DFT results

| formula | space group | method | result |
|---|---|---|---|
| fluorite cadmium difluoride | Fm-3m, No. 225 | r2SCAN meta-GGA | avg. on-site spring constant k of Cd 141 N/m; avg. on-site spring constant k of F 91 N/m |
| HfSnO4 | Cmmm | r2SCAN meta-GGA | O rms displacement from equilibrium along a, ⟨u_a²⟩^(1/2), at 298 K 0.077 Å; root-mean-square displacement of oxygen atoms along b at 298 K 0.077 Å; rms displacement of O along c at 298 K 0.064 Å |
| Sr2Cu(HSeO3)2(SeO3)2 | P-1, No. 2 | r2SCAN meta-GGA | rms vibrational amplitude of strontium along a single axis at T = 0 K 0.043 Å; rms vibrational amplitude of copper along a single axis at T = 0 K 0.043 Å; rms vibrational amplitude of hydrogen along a single axis at T = 0 K 0.135 Å; rms vibrational amplitude of selenium along a single axis at T = 0 K 0.041 Å; rms vibrational amplitude of oxygen along a single axis at T = 0 K 0.066 Å |
| K2ZnSi2O6 | C2221, No. 20 | r2SCAN meta-GGA | highest LO frequency of the IR-active modes 1079 1/cm |